First-principles data

CoNi4Ti5 (space group P4/mmm, No. 123)
functional: DFT-r2SCAN
average Bader volume of Ti: 10.2 Å^3
average Bader volume of Co: 16.2 Å^3
average Bader volume of Ni: 16.8 Å^3

Ba8Ca3O24SrW4 (space group P-1, No. 2)
functional: DFT-r2SCAN
average Bader volume of Ba: 23.2 Å^3
average Bader volume of Sr: 15.0 Å^3
average Bader volume of Ca: 11.0 Å^3
average Bader volume of W: 8.5 Å^3
average Bader volume of O: 14.0 Å^3

Ca2MgNi3Ge4 (space group P-4m2)
functional: DFT-r2SCAN
average Bader volume of Ca: 13.4 Å^3
average Bader volume of Mg: 6.0 Å^3
average Bader volume of Ni: 16.6 Å^3
average Bader volume of Ge: 22.5 Å^3

DyGa (space group Cmcm, No. 63)
functional: DFT-r2SCAN
average Bader volume of Dy: 19.5 Å^3
average Bader volume of Ga: 27.8 Å^3